Calculated properties

gas-phase oxidative addition Rh(hfac)(CO)2 + CH4 -> RhH(hfac)(CH3)(CO)2 (hfac = hexafluoroacetylacetonate), hfac: hexafluoroacetylacetonate by r2SCAN-D4//ωB97X-D3(BJ) (remark: the same calculation in ωB97M-V missed its lab check on activation energies) => Δ‡H at 298 K (singlet PES, referenced to separated reactants) 145.8 kJ mol⁻¹
gas-phase protolysis Pt(CH3)3Cp + HCOOH → Pt(HCOO)(CH3)3 + CpH by PW6B95-D3(BJ)//ωB97X-D3(BJ) (remark: the same calculation in ωB97M-V missed its lab check on activation energies; part of the path wasn't followed, so the barrier may be higher) => Δ‡H at 298 K (singlet PES, referenced to separated reactants) 74.2 kJ mol⁻¹
protolytic cleavage of a ligand from Ga(CH3)3 by (CH3)3CNH2 yielding Ga((CH3)3CNH)(CH3)2 and CH4 in the gas phase by PW6B95-D3(BJ)//ωB97X-D3(BJ) (remark: the same calculation in ωB97M-V missed its lab check on activation energies) => Δ‡H at 298 K (singlet PES, referenced to separated reactants) 61.8 kJ mol⁻¹
gas-phase ligand exchange Cu(dmap)2 + Zn(C2H5)2 → Cu(C2H5)(dmap) + Zn(C2H5)(dmap), dmap: 1-dimethylamino-2-propoxide by PW6B95-D3(BJ)//ωB97X-D3(BJ) (remark: not checked against measurements; the saddle lies below the separated products) => 298 K activation enthalpy for the doublet channel measured from the separated-reactant asymptote -23.8 kJ mol⁻¹
oxygen atom transfer between Pt(CH3)2(CO) and N2O to give PtO(CH3)2(CO) and N2 in the gas phase by r2SCAN-D4//ωB97X-D3(BJ) (remark: the same calculation in ωB97M-V missed its lab check on activation energies; a lower saddle may exist; a far lower saddle may exist) => Δ‡H at 298 K (singlet PES, referenced to separated reactants) 121.0 kJ mol⁻¹
gas-phase reaction between RuCl4 and CH3 yielding RuCl3 and CH3Cl by abstraction by PW6B95-D3(BJ)//ωB97X-D3(BJ) (remark: the same calculation in ωB97M-V missed its lab check on activation energies; a ground state's spin is unsure) => 298 K activation enthalpy for the doublet channel measured from the separated-reactant asymptote -39.7 kJ mol⁻¹
the gas-phase protolysis IrCl3 + (CH3)3CNH2 → Ir((CH3)3CNH)Cl2 + HCl by r2SCAN-D4//ωB97X-D3(BJ) (remark: the same calculation in ωB97M-V missed its lab check on activation energies; strong spin-orbit coupling is left out) => ΔH‡ (298 K, triplet path, vs. separated reactants) -22.7 kJ mol⁻¹
gas-phase formation of Sn(OH)3Cl and HCl from Sn(OH)2Cl2 and H2O by protonolysis by CCSD(T)//ωB97X-D3(BJ) (remark: the same calculation in ωB97M-V missed its lab check on activation energies; the saddle lies below the separated products; its basis overbinds saddles with such heavy atoms, so the barrier is probably too low) => Δ‡H at 298 K (singlet PES, referenced to separated reactants) 38.6 kJ mol⁻¹